Computed values

According to DFT-r2SCAN, Cu2Cr3TaS8 (R-3m) (magnetic moments in a 120° arrangement) has a net spin moment of 0.00 Bohr magnetons per atom.

According to LDA+U, FeWO4Cl (Pmmn) (moments alternating up-down-up-down) has a net spin moment of 0.00 Bohr magnetons per atom.

According to DFT-PBEsol, MgCdCoAs2O8 (P1) (biaxially strained by +1.6% in the (001) plane) has a net spin moment of 0.23 Bohr magnetons per atom.

At the MS-PBEl level, L10 PtMn (biaxially strained by +2% in the (100) plane) shows a net spin moment of 0.00 Bohr magnetons per atom.

According to TM, MnO4 (P2/m) (ferromagnetic (100) sheets with alternating magnetization) has a net spin moment of 0.00 Bohr magnetons per atom.

According to DFT-PBEsol, ScTi2VO6 (R3) (ordered, space group R3, 25% unlike pairs) has a net spin moment of 0.20 Bohr magnetons per atom.

According to PBEsol+SOC, TaFe4Zn (F-43m) has a net spin moment of 0.99 Bohr magnetons per atom.

According to DFT-PBEsol, Li7Mn5O12 (P2/m) (-2% biaxial strain in the (100) plane) has a net spin moment of 0.50 Bohr magnetons per atom.